Relaxed structures from a DFT study of Rh on Pt's site at the 1/2⟨110⟩ 60° dislocation in Pt (Fm-3m)

They can include metastable forms and reference structures, such as a clean host or a free molecule. Learned potentials proposed many of the starting structures, and made any amorphous part.

The defect in the dipole's cell (Pt629Rh), relaxed in PBEsol with the first 432 atoms held:
630
Lattice="42.2779 0 -0.6929 1.1936 27.1104 0.6847 0 0 8.3149" pbc="T T T"
Pt 24.826 0.915 -0.37
Pt 29.762 0.766 -0.285
Pt 19.886 1.14 -0.294
Pt 26.504 3.087 -0.287
Pt 14.929 1.365 -0.198
Pt 28.166 5.28 -0.194
Pt 23.306 5.441 -0.23
Pt 25.012 7.633 -0.173
Pt 31.406 2.979 -0.138
Pt 41.211 3.319 -0.053
Pt 33.006 5.25 -0.098
Pt 37.839 5.403 -0.083
Pt 29.799 7.508 -0.136
Pt 26.667 9.852 -0.117
Pt 34.724 0.798 -0.013
Pt 39.685 1.034 0.012
Pt 36.293 3.096 -0.031
Pt 23.578 12.271 -0.046
Pt 25.168 14.496 0.01
Pt 20.491 14.74 0.061
Pt 22.11 16.962 0.119
Pt 6.497 8.136 0.16
Pt 23.827 19.183 0.162
Pt 19.104 19.406 0.208
Pt 25.807 21.382 0.175
Pt 20.867 21.591 0.25
Pt 29.29 25.69 0.233
Pt 3.283 10.302 0.276
Pt 22.611 23.738 0.27
Pt 24.325 25.874 0.278
Pt 1.832 7.935 0.397
Pt 19.376 26.111 0.375
Pt 3.902 3.552 0.641
Pt 0.425 5.613 0.55
Pt 2.385 1.282 0.67
Pt 5.384 5.79 0.67
Pt 7.409 1.505 0.841
Pt 27.291 0.828 1.023
Pt 22.359 1.022 1.047
Pt 17.409 1.259 1.143
Pt 24.053 3.176 1.091
Pt 12.444 1.446 1.191
Pt 28.954 3.017 1.151
Pt 19.124 3.394 1.151
Pt 9.064 3.68 1.159
Pt 30.59 5.237 1.244
Pt 25.738 5.352 1.16
Pt 20.866 5.542 1.173
Pt 15.929 5.752 1.247
Pt 27.405 7.556 1.227
Pt 22.625 7.728 1.214
Pt 32.248 0.738 1.261
Pt 33.849 3.011 1.324
Pt 14.135 3.605 1.255
Pt 35.419 5.313 1.308
Pt 40.266 5.507 1.277
Pt 10.762 5.854 1.346
Pt 17.899 7.949 1.26
Pt 13.284 8.148 1.343
Pt 24.306 9.941 1.27
Pt 19.616 10.17 1.302
Pt 25.925 12.167 1.324
Pt 37.2 0.908 1.405
Pt 42.171 1.156 1.377
Pt 38.747 3.204 1.353
Pt 8.763 8.133 1.436
Pt 14.958 10.408 1.369
Pt 21.236 12.392 1.36
Pt 16.558 12.638 1.411
Pt 22.828 14.614 1.423
Pt 2.049 26.11 1.411
Pt 7.009 26.345 1.436
Pt 10.299 10.499 1.458
Pt 11.866 12.784 1.473
Pt 18.149 14.861 1.467
Pt 13.451 15.044 1.499
Pt 8.742 15.061 1.545
Pt 24.44 16.837 1.476
Pt 19.773 17.083 1.526
Pt 15.062 17.283 1.539
Pt 10.327 17.362 1.539
Pt 7.154 19.589 1.536
Pt 3.893 21.74 1.505
Pt 8.726 21.892 1.52
Pt 5.439 24.047 1.453
Pt 5.625 10.413 1.583
Pt 7.17 12.741 1.56
Pt 5.595 17.263 1.58
Pt 21.477 19.298 1.577
Pt 16.719 19.502 1.596
Pt 11.931 19.631 1.558
Pt 23.322 21.483 1.603
Pt 13.566 21.857 1.617
Pt 25.098 23.625 1.606
Pt 10.327 24.161 1.561
Pt 26.805 25.769 1.621
Pt 4.186 8.041 1.68
Pt 18.426 21.693 1.653
Pt 20.14 23.853 1.695
Pt 15.229 24.049 1.711
Pt 21.849 25.993 1.715
Pt 11.971 26.372 1.709
Pt 16.908 26.219 1.792
Pt 2.878 5.714 1.933
Pt 1.406 3.435 2.005
Pt 4.893 1.414 2.082
Pt 6.46 3.672 2.175
Pt 24.826 0.915 2.402
Pt 29.762 0.766 2.487
Pt 19.886 1.14 2.478
Pt 9.943 1.492 2.474
Pt 26.504 3.087 2.484
Pt 21.594 3.28 2.498
Pt 23.306 5.441 2.541
Pt 14.929 1.365 2.573
Pt 31.406 2.979 2.634
Pt 16.637 3.508 2.587
Pt 28.166 5.28 2.577
Pt 18.411 5.65 2.59
Pt 8.079 5.824 2.644
Pt 29.799 7.508 2.636
Pt 25.012 7.633 2.599
Pt 20.252 7.835 2.617
Pt 36.293 3.096 2.741
Pt 41.211 3.319 2.719
Pt 11.615 3.668 2.662
Pt 33.006 5.25 2.674
Pt 37.839 5.403 2.688
Pt 13.394 5.828 2.683
Pt 15.576 8.061 2.684
Pt 26.667 9.852 2.654
Pt 21.955 10.049 2.667
Pt 17.285 10.295 2.717
Pt 23.578 12.271 2.726
Pt 34.724 0.798 2.759
Pt 39.685 1.034 2.783
Pt 11.017 8.177 2.773
Pt 12.629 10.482 2.798
Pt 18.898 12.518 2.77
Pt 14.214 12.732 2.826
Pt 25.168 14.496 2.782
Pt 20.491 14.74 2.833
Pt 2.986 23.939 2.84
Pt 4.534 26.236 2.789
Pt 6.497 8.136 2.932
Pt 7.97 10.47 2.898
Pt 9.519 12.784 2.899
Pt 15.803 14.967 2.87
Pt 11.096 15.078 2.904
Pt 22.11 16.962 2.891
Pt 17.423 17.193 2.923
Pt 7.96 17.331 2.938
Pt 12.695 17.344 2.923
Pt 23.827 19.183 2.934
Pt 4.767 19.512 2.939
Pt 9.541 19.634 2.925
Pt 25.807 21.382 2.947
Pt 6.312 21.83 2.886
Pt 11.142 21.902 2.95
Pt 7.883 24.131 2.87
Pt 9.486 26.403 2.935
Pt 3.283 10.302 3.048
Pt 4.817 12.664 3.001
Pt 6.387 15.004 2.968
Pt 19.104 19.406 2.98
Pt 14.325 19.58 2.967
Pt 20.867 21.591 3.021
Pt 15.994 21.783 3.035
Pt 22.611 23.738 3.042
Pt 12.779 24.121 3.044
Pt 29.29 25.69 3.004
Pt 24.325 25.874 3.05
Pt 17.681 23.958 3.103
Pt 19.376 26.111 3.147
Pt 1.832 7.935 3.169
Pt 14.443 26.308 3.173
Pt 0.425 5.613 3.322
Pt 2.385 1.282 3.441
Pt 3.902 3.552 3.412
Pt 5.385 5.79 3.442
Pt 7.409 1.505 3.613
Pt 27.291 0.828 3.794
Pt 22.359 1.022 3.818
Pt 17.409 1.259 3.915
Pt 28.954 3.017 3.923
Pt 24.053 3.176 3.863
Pt 19.124 3.394 3.923
Pt 9.064 3.68 3.931
Pt 25.738 5.352 3.931
Pt 20.866 5.543 3.944
Pt 32.248 0.738 4.032
Pt 12.444 1.446 3.963
Pt 14.135 3.605 4.027
Pt 30.59 5.237 4.016
Pt 40.266 5.507 4.048
Pt 15.929 5.752 4.018
Pt 27.405 7.556 3.998
Pt 22.625 7.728 3.986
Pt 17.9 7.949 4.032
Pt 24.306 9.941 4.042
Pt 42.171 1.156 4.149
Pt 33.849 3.011 4.096
Pt 38.747 3.204 4.125
Pt 35.419 5.313 4.079
Pt 10.763 5.854 4.118
Pt 13.284 8.148 4.114
Pt 19.616 10.17 4.074
Pt 14.958 10.408 4.14
Pt 25.925 12.167 4.095
Pt 21.236 12.392 4.132
Pt 37.2 0.908 4.177
Pt 8.763 8.133 4.208
Pt 10.299 10.499 4.23
Pt 16.558 12.638 4.183
Pt 11.866 12.784 4.245
Pt 22.828 14.614 4.195
Pt 18.149 14.861 4.239
Pt 24.44 16.837 4.247
Pt 5.439 24.047 4.225
Pt 2.049 26.11 4.182
Pt 7.009 26.345 4.208
Pt 7.17 12.741 4.331
Pt 13.451 15.044 4.271
Pt 8.742 15.061 4.316
Pt 19.773 17.083 4.298
Pt 15.062 17.283 4.311
Pt 10.327 17.362 4.311
Pt 21.477 19.298 4.349
Pt 7.153 19.589 4.308
Pt 11.931 19.631 4.33
Pt 3.893 21.74 4.277
Pt 8.726 21.892 4.292
Pt 10.327 24.161 4.332
Pt 5.625 10.413 4.355
Pt 5.595 17.263 4.352
Pt 16.719 19.502 4.367
Pt 23.322 21.483 4.375
Pt 18.426 21.693 4.425
Pt 13.566 21.857 4.389
Pt 25.097 23.625 4.377
Pt 26.805 25.769 4.392
Pt 4.186 8.041 4.452
Pt 20.14 23.853 4.467
Pt 15.229 24.049 4.482
Pt 21.849 25.992 4.487
Pt 11.971 26.372 4.48
Pt 16.908 26.219 4.564
Pt 2.878 5.714 4.705
Pt 1.406 3.435 4.777
Pt 4.894 1.414 4.854
Pt 6.46 3.672 4.947
Pt 24.826 0.915 5.174
Pt 19.886 1.14 5.25
Pt 9.943 1.492 5.246
Pt 29.762 0.766 5.259
Pt 14.929 1.365 5.345
Pt 26.504 3.087 5.256
Pt 21.594 3.28 5.27
Pt 28.166 5.28 5.349
Pt 23.306 5.441 5.313
Pt 31.406 2.979 5.406
Pt 16.638 3.508 5.359
Pt 11.615 3.668 5.433
Pt 33.006 5.25 5.445
Pt 18.412 5.65 5.362
Pt 8.079 5.824 5.416
Pt 29.799 7.508 5.408
Pt 25.012 7.633 5.37
Pt 20.252 7.835 5.389
Pt 26.667 9.852 5.426
Pt 21.955 10.049 5.439
Pt 34.724 0.798 5.53
Pt 36.293 3.096 5.513
Pt 41.211 3.319 5.491
Pt 37.839 5.403 5.46
Pt 13.394 5.828 5.455
Pt 15.576 8.061 5.456
Pt 11.017 8.177 5.545
Pt 17.285 10.295 5.489
Pt 23.578 12.271 5.498
Pt 18.898 12.518 5.542
Pt 39.685 1.034 5.555
Pt 12.629 10.482 5.569
Pt 14.214 12.732 5.597
Pt 25.168 14.495 5.554
Pt 20.491 14.74 5.604
Pt 15.803 14.967 5.641
Pt 2.986 23.939 5.612
Pt 7.883 24.131 5.642
Pt 4.534 26.236 5.56
Pt 6.497 8.136 5.703
Pt 7.97 10.47 5.67
Pt 9.519 12.784 5.67
Pt 6.387 15.004 5.739
Pt 11.096 15.078 5.675
Pt 22.11 16.962 5.663
Pt 17.423 17.193 5.695
Pt 7.96 17.331 5.71
Pt 12.695 17.344 5.695
Pt 23.827 19.183 5.705
Pt 4.767 19.512 5.711
Pt 9.541 19.634 5.697
Pt 14.325 19.58 5.739
Pt 25.806 21.382 5.718
Pt 6.312 21.83 5.658
Pt 11.142 21.902 5.722
Pt 9.486 26.403 5.706
Pt 3.283 10.302 5.819
Pt 4.817 12.664 5.772
Pt 19.104 19.406 5.751
Pt 20.867 21.591 5.793
Pt 15.994 21.783 5.807
Pt 22.61 23.738 5.813
Pt 12.779 24.121 5.815
Pt 29.29 25.69 5.776
Pt 24.325 25.874 5.822
Pt 1.832 7.935 5.94
Pt 17.68 23.958 5.875
Pt 19.376 26.111 5.919
Pt 14.443 26.308 5.944
Pt 0.425 5.613 6.093
Pt 2.385 1.282 6.213
Pt 3.902 3.552 6.184
Pt 5.385 5.79 6.213
Pt 7.409 1.505 6.384
Pt 27.291 0.828 6.566
Pt 22.359 1.022 6.59
Pt 24.053 3.176 6.634
Pt 17.409 1.259 6.687
Pt 12.444 1.446 6.735
Pt 28.954 3.017 6.695
Pt 19.124 3.394 6.695
Pt 9.064 3.68 6.702
Pt 25.738 5.352 6.703
Pt 20.866 5.543 6.716
Pt 32.248 0.738 6.804
Pt 14.135 3.605 6.798
Pt 30.59 5.237 6.788
Pt 40.266 5.507 6.82
Pt 15.929 5.752 6.79
Pt 27.405 7.556 6.77
Pt 22.625 7.728 6.758
Pt 17.9 7.949 6.803
Pt 24.306 9.941 6.814
Pt 19.616 10.17 6.846
Pt 37.2 0.908 6.948
Pt 42.171 1.156 6.921
Pt 33.849 3.011 6.867
Pt 38.747 3.204 6.897
Pt 35.419 5.313 6.851
Pt 10.762 5.854 6.889
Pt 13.284 8.148 6.886
Pt 14.958 10.408 6.912
Pt 25.925 12.167 6.867
Pt 21.236 12.392 6.904
Pt 8.763 8.133 6.98
Pt 10.299 10.499 7.002
Pt 16.558 12.638 6.954
Pt 11.866 12.784 7.017
Pt 22.828 14.614 6.966
Pt 18.149 14.861 7.011
Pt 13.451 15.044 7.042
Pt 24.44 16.837 7.019
Pt 3.893 21.74 7.048
Pt 5.439 24.047 6.996
Pt 2.049 26.11 6.954
Pt 7.009 26.345 6.979
Pt 5.625 10.413 7.126
Pt 7.17 12.741 7.103
Pt 8.742 15.061 7.088
Pt 19.773 17.083 7.07
Pt 5.595 17.263 7.123
Pt 15.062 17.283 7.083
Pt 10.327 17.362 7.083
Pt 21.477 19.298 7.12
Pt 16.719 19.502 7.139
Pt 7.153 19.589 7.08
Pt 11.931 19.631 7.101
Pt 23.322 21.483 7.147
Pt 8.726 21.892 7.063
Pt 25.097 23.625 7.149
Pt 10.327 24.161 7.104
Pt 4.186 8.041 7.224
Pt 18.426 21.693 7.196
Pt 13.566 21.857 7.16
Pt 20.14 23.853 7.239
Pt 26.805 25.769 7.164
Pt 15.229 24.049 7.254
Pt 21.849 25.992 7.259
Pt 16.908 26.219 7.336
Pt 11.971 26.372 7.252
Pt 1.406 3.435 7.549
Pt 2.878 5.714 7.477
Pt 4.893 1.414 7.625
Pt 6.46 3.672 7.718
Pt 9.943 1.492 8.018
Pt 21.594 3.28 8.042
Pt 16.637 3.508 8.131
Pt 18.411 5.65 8.134
Pt 11.615 3.668 8.205
Pt 8.079 5.824 8.187
Pt 13.393 5.828 8.227
Pt 20.252 7.835 8.16
Pt 15.576 8.061 8.227
Pt 21.955 10.049 8.211
Pt 11.017 8.177 8.317
Pt 17.285 10.295 8.261
Pt 12.629 10.482 8.341
Pt 18.898 12.518 8.314
Pt 4.533 26.236 8.332
Pt 7.97 10.47 8.442
Pt 14.214 12.732 8.369
Pt 9.519 12.784 8.442
Pt 15.803 14.967 8.413
Pt 11.096 15.078 8.447
Pt 6.312 21.83 8.429
Pt 2.986 23.939 8.384
Pt 7.883 24.131 8.414
Pt 4.817 12.664 8.544
Pt 6.387 15.004 8.511
Pt 17.423 17.193 8.467
Pt 7.96 17.331 8.482
Pt 12.695 17.344 8.467
Pt 4.767 19.512 8.483
Pt 9.541 19.634 8.468
Pt 14.325 19.58 8.511
Pt 11.142 21.902 8.493
Pt 9.485 26.403 8.478
Pt 15.994 21.783 8.578
Pt 17.68 23.958 8.647
Pt 12.779 24.121 8.587
Pt 14.443 26.308 8.716
Pt 40.858 10.075 -0.264
Pt 42.397 12.442 -0.334
Pt 39.258 14.589 -0.258
Pt 39.348 7.728 -0.17
Pt 36.134 9.885 -0.16
Pt 37.695 12.235 -0.211
Pt 34.577 7.555 -0.115
Pt 31.403 9.778 -0.118
Pt 28.278 12.094 -0.078
Pt 32.988 12.085 -0.124
Pt 29.863 14.355 -0.053
Pt 34.563 14.418 -0.141
Pt 31.431 16.643 -0.039
Pt 32.961 19.01 -0.015
Pt 26.768 16.727 0.052
Pt 28.441 18.987 0.078
Pt 30.983 21.285 0.076
Pt 27.601 23.53 0.167
Pt 32.674 23.462 0.269
Pt 34.326 25.636 0.587
Pt 36.351 21.341 0.77
Pt 37.83 23.588 0.786
Pt 42.799 23.823 0.782
Pt 39.347 25.861 0.753
Pt 41.304 21.529 0.873
Pt 39.892 19.206 1.025
Pt 40.048 12.332 1.116
Pt 41.605 14.702 1.063
Pt 38.425 16.843 1.138
Pt 41.733 7.83 1.162
Pt 38.497 9.976 1.182
Pt 35.342 12.148 1.223
Pt 36.905 14.502 1.183
Pt 32.19 7.507 1.268
Pt 36.963 7.634 1.253
Pt 29.035 9.794 1.27
Pt 33.769 9.814 1.254
Pt 30.633 12.062 1.289
Pt 32.211 14.359 1.292
Pt 33.769 16.671 1.281
Pt 35.235 18.988 1.25
Pt 27.514 14.404 1.367
Pt 29.099 16.655 1.394
Pt 30.707 18.963 1.42
Pt 26.15 19.072 1.509
Pt 28.347 21.308 1.509
Pt 30.122 23.47 1.533
Pt 4.031 14.919 1.631
Pt 2.379 19.417 1.591
Pt 33.658 21.314 1.554
Pt 0.936 10.184 1.743
Pt 2.467 12.557 1.679
Pt 0.865 17.069 1.685
Pt 31.792 25.648 1.724
Pt 35.277 23.467 2.029
Pt 36.84 25.729 2.114
Pt 41.839 25.987 2.124
Pt 40.326 23.708 2.19
Pt 42.271 19.313 2.339
Pt 38.855 21.428 2.266
Pt 42.397 12.442 2.438
Pt 40.784 16.959 2.45
Pt 40.858 10.075 2.508
Pt 39.255 14.592 2.513
Pt 37.54 19.103 2.513
Pt 39.349 7.727 2.602
Pt 36.134 9.885 2.611
Pt 32.986 12.081 2.647
Pt 37.694 12.234 2.56
Pt 34.557 14.403 2.631
Pt 36.102 16.73 2.596
Pt 34.577 7.555 2.656
Pt 31.403 9.778 2.654
Pt 28.278 12.093 2.694
Pt 29.862 14.355 2.719
Pt 31.432 16.64 2.731
Pt 26.768 16.727 2.823
Pt 32.965 19.003 2.752
Pt 30.983 21.285 2.848
Pt 28.441 18.987 2.85
Pt 1.464 21.636 2.917
Pt 27.602 23.529 2.938
Pt 3.229 17.174 3.009
Pt 32.674 23.462 3.04
Pt 1.677 14.814 3.077
Pt 34.327 25.636 3.358
Pt 36.35 21.348 3.542
Pt 39.347 25.862 3.525
Pt 41.306 21.53 3.646
Pt 37.831 23.59 3.558
Pt 42.799 23.824 3.554
Pt 41.604 14.703 3.834
Pt 39.895 19.208 3.797
Pt 41.733 7.83 3.934
Pt 40.046 12.333 3.887
Pt 38.437 16.846 3.919
Pt 32.19 7.507 4.04
Pt 36.963 7.633 4.025
Pt 29.034 9.793 4.042
Pt 33.769 9.812 4.026
Pt 38.498 9.972 3.953
Pt 35.34 12.141 3.996
Pt 36.906 14.486 3.963
Pt 35.23 19 4.029
Pt 30.632 12.061 4.061
Pt 27.514 14.403 4.138
Pt 32.208 14.356 4.064
Pt 33.76 16.67 4.062
Pt 29.097 16.655 4.166
Pt 30.709 18.961 4.19
Pt 26.15 19.072 4.28
Pt 28.346 21.308 4.281
Pt 33.657 21.315 4.325
Pt 30.121 23.47 4.305
Pt 4.03 14.919 4.402
Pt 2.379 19.417 4.362
Pt 0.936 10.184 4.514
Pt 2.467 12.557 4.451
Pt 0.867 17.069 4.456
Pt 31.792 25.648 4.495
Pt 35.276 23.468 4.802
Pt 36.84 25.729 4.886
Pt 41.839 25.987 4.896
Pt 38.853 21.428 5.038
Pt 40.325 23.707 4.962
Pt 42.271 19.313 5.111
Pt 42.396 12.442 5.208
Pt 40.785 16.959 5.223
Pt 40.858 10.075 5.279
Pt 37.694 12.233 5.334
Pt 39.254 14.592 5.287
Pt 37.539 19.101 5.284
Pt 34.577 7.555 5.428
Pt 39.349 7.727 5.374
Pt 31.403 9.778 5.426
Pt 36.134 9.884 5.384
Pt 32.986 12.081 5.419
Pt 34.556 14.403 5.403
Pt 36.097 16.732 5.392
Pt 28.278 12.094 5.466
Pt 29.863 14.355 5.491
Pt 31.432 16.641 5.504
Pt 32.964 19.006 5.528
Pt 26.768 16.727 5.596
Pt 28.442 18.988 5.621
Pt 30.98 21.285 5.619
Pt 1.464 21.636 5.689
Pt 27.601 23.53 5.71
Pt 1.677 14.814 5.848
Pt 3.229 17.173 5.782
Pt 32.673 23.461 5.811
Pt 34.326 25.636 6.13
Pt 36.348 21.342 6.315
Pt 37.829 23.588 6.33
Pt 42.798 23.823 6.325
Pt 39.347 25.861 6.297
Pt 41.303 21.528 6.417
Pt 41.605 14.702 6.605
Pt 39.892 19.205 6.569
Pt 41.733 7.83 6.705
Pt 38.497 9.975 6.725
Pt 40.048 12.332 6.658
Pt 36.903 14.499 6.743
Pt 38.427 16.842 6.698
Pt 32.19 7.507 6.812
Pt 36.963 7.633 6.796
Pt 29.034 9.794 6.814
Pt 33.769 9.814 6.798
Pt 30.633 12.062 6.832
Pt 35.341 12.146 6.768
Pt 32.211 14.36 6.836
Pt 33.769 16.674 6.842
Pt 35.231 18.988 6.807
Pt 27.514 14.404 6.91
Pt 29.099 16.655 6.937
Pt 30.708 18.963 6.962
Pt 26.15 19.072 7.052
Pt 2.379 19.417 7.134
Pt 28.346 21.308 7.053
Pt 33.657 21.315 7.096
Pt 30.121 23.47 7.077
Pt 2.467 12.557 7.222
Pt 4.031 14.919 7.174
Pt 0.865 17.069 7.228
Pt 0.936 10.184 7.286
Pt 31.791 25.648 7.267
Pt 35.276 23.466 7.573
Pt 40.324 23.707 7.734
Pt 36.84 25.728 7.658
Pt 41.839 25.987 7.667
Pt 38.849 21.422 7.81
Pt 42.27 19.313 7.882
Pt 40.784 16.958 7.994
Rh 36.099 16.731 8.15
Pt 37.535 19.084 8.058
Pt 1.464 21.636 8.46
Pt 1.677 14.814 8.62
Pt 3.229 17.173 8.553
